Simulation summary

BeCd3Te4 (P-43m), gold incorporated on the beryllium sublattice, 1 out of 4
functional: r2SCAN
lattice constant a: 6.363 Å
mean distance from the doped site to its 4 nearest neighbours: 2.732 Å
change in volume per atom: 1.598 %

InAl8 (I4/mmm)
functional: PBEsol
lattice constant a: 8.804 Å
lattice constant c: 4.007 Å
density: 3.536 g/cm³
mean distance to the nearest neighbour: 2.816 Å
shortest distance between two atoms: 2.768 Å